First-principles data

| Formula | Space group | System | Theory | Remark | Result |
|---|---|---|---|---|---|
| cubic Cr₄Ru₈Be₃Sn | #221 | - | hybrid DFT (HSE06) | - | density of states within about 0.4 eV of the Fermi level 0.275 states/eV per atom; spin polarisation near the Fermi level 37.50 %; largest spin moment on one atom 2.090 μB |
| orthorhombic ordered Ga₀.₇₅Al₀.₂₅P₀.₂₅As₀.₇₅ | #25 | Zn replacing Al, substituted fraction x = 1/4 | WC | doubtful: it includes the strain energy of another functional's geometry | substitution energy 0.99 eV |
| orthorhombic ordered Zr₀.₇₅Ti₀.₂₅O₂ | #42 | Hf replacing Zr (4-fold site), substituted fraction x = 1/6 | DFT (PBEsol) | doubtful: it relaxed to a cell whose proportions differ from the given one's by over 8% | substitution energy -0.29 eV |
| rhombohedral Sn₃GeSi₁₀ | #160 | - | PBE0-1/3 | - | computed widest gap near the Fermi level 1.636 eV; computed gap between filled and empty levels 1.636 eV |
| cubic Mn₃ZnC | #221 | P replacing C, 25% P substitution | hybrid DFT (HSE06) | - | density of states within about 0.4 eV of the Fermi level 0.215 states/eV per atom; spin polarisation near the Fermi level -10.84 %; net spin moment of the cell 45.28 μB; largest spin moment on one atom 3.843 μB |
| wurtzite BeO | #186 | Sb replacing Be, substituted fraction x = 1/24 | mBEEF | - | substitution energy 12.14 eV |
| Hf2VC3 | P-3m1 | - | PET-OMat-S (machine-learned potential) | - | bulk modulus 248 GPa |
| monoclinic Na₂Li₂IrO₄ | #12 | neutral vacancy on the O sublattice (4-fold site), simulation box of 27 atoms | hybrid DFT (HSE06) | doubtful | computed widest gap near the Fermi level 0.788 eV |
| monoclinic Mn₄SnO₈ | #12 | neutral vacancy on the Mn sublattice (4-fold site), simulation box of 26 atoms | DFT (r2SCAN) | not the ground state | computed widest gap near the Fermi level 0.247 eV; computed gap between filled and empty levels 0.098 eV |
| triclinic SrPd₂Bi₂ | #2 | - | rev-vdW-DF2 | - | density of states within about 0.4 eV of the Fermi level 0.472 states/eV per atom |
| tetragonal ordered Cd₀.₅Zn₀.₅Se | #122 | neutral Se interstitial, 32-atom cell, chemical potentials of the pure elements | TM | doubtful: it includes the strain energy of another functional's geometry | defect formation energy 1.40 eV |
| tetragonal CoPdNi₂ | #123 | Al replacing Co, substituted fraction x = 1/8 | PBEsol+DMFT | - | largest lasting moment of a d shell in the paramagnet 1.398 μB; largest instantaneous moment of a d shell 1.804 μB |
| trigonal Ta₄Al₂CN | #164 | (11-20) facet, d_slab = 7.5 Å | DFT (PBEsol) | - | surface energy 2.79 J/m2 |
| monoclinic SrCa₂Zn₂ | #12 | Na replacing Sr, substituted fraction x = 1/5 | DFT (r2SCAN) | - | lattice constant a 4.405 Å; lattice constant b 16.57 Å; lattice constant c 4.304 Å; mean distance from the doped site to its 2 nearest neighbours 3.547 Å; change in volume per atom -1.292 % |
| Rh4Zn2SnSi | P4/mmm | Bi substituting for Sn, 1 in 4 | DFT (LDA) | - | density of states within about 0.4 eV of the Fermi level 0.348 states/eV per atom |
| tetragonal AgCu₂ | #139 | - | DFT (r2SCAN) | - | lattice constant a 2.753 Å; lattice constant c 10.66 Å; density 9.659 g/cm³; mean distance to the nearest neighbour 2.561 Å; shortest distance between two atoms 2.484 Å |
| monoclinic TaNb₄Se₂S₂ | #12 | neutral S interstitial, 27-atom cell, chemical potentials of the pure elements | rMS-RPBEl | doubtful: it includes the strain energy of another functional's geometry | defect formation energy 3.11 eV |
| orthorhombic KSnH | #40 | (100) facet, d_slab = 14.0 Å | hybrid DFT (HSE06) | - | computed band gap 0.33 eV |
| orthorhombic Ca₅Ge₃O | #69 | Co replacing Ge (8-fold site), substituted fraction x = 1/12 | r2SCAN+rVV10 | - | density of states within about 0.4 eV of the Fermi level 0.450 states/eV per atom; spin polarisation near the Fermi level -2.49 %; net spin moment of the cell 4.732 μB; largest spin moment on one atom 2.038 μB |
| Mg14GaSn | P-6m2 | neutral Mg vacancy (next to 12 Mg), 32-atom cell | DFT (r2SCAN) | - | mean outward shift of the defect site's first shell of neighbours -0.033 Å; largest shift of a host atom 0.082 Å |
| trigonal Sr₃Al₃Ge₂SbO₁₄ | #150 | Ag replacing Sr, substituted fraction x = 1/6 | DFT (PBEsol) | - | net spin moment of the cell 1 μB; largest spin moment on one atom 0.373 μB |
| monoclinic Sn₂HgSeTe₂ | #5 | - | hybrid DFT (HSE06) | - | density of states within about 0.4 eV of the Fermi level 0.321 states/eV per atom |
| tetragonal TiTaSb | #139 | (100) facet, d_slab = 6.0 Å | DFT (PBEsol) | - | work function 4.31 eV |
| monoclinic MnTiVS₄ | #8 | - | hybrid DFT (HSE06) | - | computed band gap 0.00 eV |
| ZrSn4S10 | C2/m | - | PET-OMAD-S+D3(BJ) (machine-learned potential) | - | lowest optical phonon at the zone centre (negative if imaginary) 50.42 cm⁻¹ |
| cubic Nb₁₅Ru | #221 | neutral vacancy on the Nb sublattice (site 2 of 4), supercell size: 32 atoms, chemical potential limit: Nb-rich | PET-OMAD-S (machine-learned potential) | - | defect formation energy 2.25 eV |
| triclinic Al₇P₃As₄ | #1 | neutral vacancy on the Al sublattice (site 6 of 7), 28-atom cell, chemical potentials of the pure elements | revTPSS | doubtful: it includes the strain energy of another functional's geometry | defect formation energy 4.30 eV |
| tetragonal CaSc₄Zn₅ | #123 | - | hybrid DFT (HSE06) | - | computed band gap 0.00 eV |
| monoclinic Pt₂NiCuAl₆ | #8 | - | hybrid DFT (HSE06) | doubtful: it includes the strain energy of another functional's geometry | energy of formation -0.81 eV/atom |
| rhombohedral ZrS₂ | #166 | free-standing 2D crystal, 3-layer-thick film | HSE06+D3 | - | mean electron mass 0.49 m_e |
| tetragonal BaBiS₂F | #129 | (100) facet, d_slab = 4.2 Å | vdW-DF3-opt1 | - | electron affinity 4.48 eV |
| hexagonal YNbN₂ | #194 | vanadium replacing Nb, substituted fraction x = 1/8 | DFT (PBEsol) | - | density of states within about 0.4 eV of the Fermi level 0.045 states/eV per atom |